Simulation summary

crystal & symmetry & system & experiment & method & remark & result \\
\hline
ordered CuGa0.5Al0.5Te2 & I-4, no. 82 & - & - & r2SCAN+rVV10 & - & rms displacement along one axis at 0 K (Cu) 0.051 Å; rms displacement along one axis at 0 K (Ga) 0.045 Å; rms displacement along one axis at 0 K (Al) 0.054 Å; rms displacement along one axis at 0 K (Te) 0.039 Å \\
Mg2VO3(PO4) & Cm, no. 8 & for T = 300 K & - & r²SCAN & - & frequency below which heat is carried in 100 nm grains (50%) 87 cm-1; frequency below which heat is carried in 100 nm grains (90%) 307 cm-1 \\
HgBeO2 & I-42d, no. 122 & - & - & r²SCAN & has imaginary modes & electronic permittivity 6.16; refractive index 2.48; birefringence 0.100; reflectance below the gap 0.181; electronic polarisability 6.53 Å³ per formula unit; highest polar longitudinal frequency 809 cm-1 \\
Cu(C4H4N2)(SCN) & P21, no. 4 & - & - & r2SCAN+rVV10 & - & nearest neighbours (C–H) 1.08 Å; nearest neighbours (C–N) 1.17 Å; nearest neighbours (N–N) 1.34 Å; nearest neighbours (C–S) 1.64 Å; nearest neighbours (Cu–N) 1.88 Å \\
thallium lead triiodide & Cmcm, no. 63 & - & - & r2SCAN and r2SCAN+rVV10 & - & highest polar longitudinal frequency 118 cm-1 \\
Ba2As6O11 & P1, no. 1 & holes & - & HSE06 with spin–orbit coupling & - & highest power factor over relaxation time (300 K) 5.6 ×10¹⁰ W/(m K² s); highest power factor over relaxation time (600 K) 6.7 ×10¹⁰ W/(m K² s); highest power factor over relaxation time (900 K) 7.0 ×10¹⁰ W/(m K² s) \\
SrPtO3 & Cmcm & - & - & r2SCAN with spin–orbit coupling & The undoped crystal's own electrons and holes change the coefficient by 10 μV/K or more up to 10¹⁸ per cm³ at 900 K, and the second set's often at heavier doping and lower temperature too. Those values hang on the gap, and on giving electrons and holes the same relaxation time. r2SCAN usually makes a gap too narrow. HSE06 gives these bands a gap of 2.86 eV & undoped Seebeck coefficient with scattering by density of states (900 K) -250 μV/K \\
RhSiTe3 & R-3 & at 300 K & - & r2SCAN+rVV10 & - & frequency below which heat is carried in 100 nm grains (50%) 54 cm-1; frequency below which heat is carried in 100 nm grains (90%) 93 cm-1 \\
orthorhombic silver sulfocyanide & - & - & - & r²SCAN & - & static dielectric constant 7.4 \\
6R-plumbous iodide & - & - & PbI2 (P-3m1): electronic permittivity 6.1 (in the basal plane, infrared reflectivity) & r2SCAN+rVV10 and r2SCAN & - & strongest Raman line 96 cm-1; strongest Raman line percent of area 71; strongest Raman line efficiency 2100 ×10⁻⁹ per cm per sr; total Raman efficiency 3000 ×10⁻⁹ per cm per sr; mean electronic permittivity 5.50 \\
Cs3Ba4(CO3)3F5 & P63mc, no. 186 & - & - & r²SCAN & - & highest mode slope 5.2 cm-1/GPa; highest mode Gruneisen parameter 0.15; least Gruneisen parameter of modes from 50 cm-1 -0.3; bulk modulus 42 GPa \\
MgGaVO4 & P4122, no. 91 & for T = 600 K & - & r2SCAN+U & - & frequency below which heat is carried (50%) 86 cm-1; frequency below which heat is carried (90%) 174 cm-1 \\
Cu2NiO2 & C2/c, no. 15 & - & - & r2SCAN+U and PBEsol+U & - & electronic permittivity 8.34; ionic permittivity 2.16; refractive index 2.89; birefringence 0.139; reflectance below the gap 0.236; electronic polarisability 10.6 Å³ per formula unit \\
LaIrIn5 & P4/mmm & - & - & r²SCAN & - & highest phonon energy 23 meV \\
Na3Y(BO3)2 & P21/c, no. 14 & - & - & r²SCAN & - & highest polar longitudinal frequency 1420 cm-1 \\
lithium cobalt fluorosulfate & P-1, no. 2 & for T = 600 K & - & r2SCAN+U & - & frequency below which heat is carried in 100 nm grains (50%) 65 cm-1; frequency below which heat is carried in 100 nm grains (90%) 244 cm-1 \\